Q: What does DFT-PBEsol give for the (110) surface of TiTa4Mo5 in P4/mmm (4.5 Å film)?
A: The γ_surf is 2.90 J/m^2.

Q: What does HISS give for LuLa3O6 in R-3, No. 148?
A: The theoretical width of the largest electronic gap close to EF is 6.030 eV and the theoretical highest occupied to lowest unoccupied eigenvalue gap is 6.030 eV.

Task: estimate the r2SCAN+D3(BJ) result for a neutral S vacancy (site 1 of 3) in CaBiBS4 in P-1 (28-atom cell).
Answer: average outward displacement of the defect's nearest neighbors -0.035 Å and maximum host-atom displacement 0.886 Å

Task: estimate the DFT (r2SCAN) result for a (0001) film of Hg3Eu (about 8 Å thick, with La for the outermost Eu).
Answer: total magnetic moment per atom 0.62 μB per atom

Task: estimate the DFT-PBEsol result for Co4RuSi5 in P4/mmm, No. 123.
Answer: average DOS within approximately ±0.2 eV of the Fermi level 0.627 states/eV per atom, shear modulus (VRH average) 71.67 GPa, Hill Young's modulus EH 195.9 GPa, second-order elastic constant C11 323.9 GPa, second-order elastic constant C12 232.7 GPa and second-order elastic constant C13 170.8 GPa

Task: estimate the DFT-PBEsol result for a (001)-oriented Sn3IrCa3 surface in C2/m, No. 12 (14.3 Å film).
Answer: γ_surf 0.79 J/m^2

Q: What does DFT-PBEsol give for a neutral Al-on-Cu antisite in AgCuAl4 in P3m1 (24-atom cell, from the pure elements) (remark: doubtful)?
A: The energy of formation is -0.34 eV.

Task: estimate the r2SCAN+D4 result for a (11-20)-oriented B4P2AsSb surface in R3m, No. 160 (8.4 Å film).
Answer: E_vac − E_VBM 5.21 eV

Q: What does optPBE-vdW give for a (100)-oriented SnCo2U2 surface in P4/mbm, No. 127 (3.6 Å film)?
A: The average DOS within approximately ±0.2 eV of the Fermi level is 2.035 states/eV per atom, the spin polarization ratio near the Fermi energy is 62.84 % and the maximum spin magnetic moment on a single atom is 2.404 μB.

Task: estimate the DFT (r2SCAN) result for Ag3K3As2 in R-3m, No. 166.
Answer: shear modulus (VRH average) 12.07 GPa, Hill Young's modulus EH 31.44 GPa, second-order elastic constant C11 45.68 GPa, second-order elastic constant C12 13.66 GPa, second-order elastic constant C13 17.85 GPa and second-order elastic constant C33 49.73 GPa

Task: estimate the DFT (r2SCAN) result for SnTi8GeN4O2 in Imm2, No. 44.
Answer: mean separation ⟨d⟩ between germanium and its 12 closest neighbors 2.930 Å

Task: estimate the DFT (r2SCAN) result for a neutral Te vacancy (site 1 of 4) in Hg6ZnSe3Te4 in Cm (42-atom cell, from the pure elements) (remark: doubtful: it includes the strain energy of another functional's geometry).
Answer: energy of formation 1.63 eV